We ran r²SCAN+rVV10 on ZrTiSe3Te (Cm) (at 1.5 GPa) (remark: doubtful: the average over energy may be far from the value at the Fermi level itself, and can even change the other way) and found that its density of states within about 0.2 eV of the Fermi level is 0.175 states/eV per atom.
We ran PET-OMat-S (machine-learned potential) on W₂Ru₅Al (Amm2) (lattice parameters set to W₂Ru₅Co values) and found that its shear modulus (Hill average) is 98.40 GPa, its Young's modulus (Hill average) is 267.3 GPa, its Poisson's ratio (Hill average) is 0.358, its longitudinal speed of sound in a polycrystal is 5.751 km/s, its transverse speed of sound in a polycrystal is 2.703 km/s and its elastic Debye temperature is 377.0 K.
When TlYbBr₃ (Pm3̄m) (lattice parameters set to CsYbBr₃ values) is calculated with r2SCAN meta-GGA (remark: 4f levels left out), the calculated smallest direct gap is 4.134 eV.
When In5GaAs2Sb4 (Cm) is calculated with optPBE-vdW, the formation energy is -0.1 eV per atom.